First-principles data

r2SCAN predicts that the recoil ejection of Cl from the surface of Si(100)-(2×1), with one H on each dimer atom, then modified (H replaced by Cl: 5.1 per nm²) (kick along the outward normal to the Cl atom, which has 1 Cl-Si bond to the surface and is outermost, 1.18 nm² cell at 0 K) has an interatomic distance in the Cl–Si bond to the surface before momentum transfer of 2.06 Å and a pre-recoil Bader charge Q$_B$ of the Cl that receives the kick of -0.74 e.